{"compound": "solid Hf(C8H13O3)2(OiPr)2 (C8H13O3 has SMILES CC([O-])=CC(=O)OC(C)(C)C)", "system": "molecular crystal, SG C2/c, 2 f.u./primitive cell", "method": "rev-vdW-DF2", "⟨Hf–O⟩ [Å]": 2.079, "shortest intermolecular H···H distance [Å]": 2.19, "shortest intermolecular C···H distance [Å]": 2.78, "shortest intermolecular O···H distance [Å]": 2.64}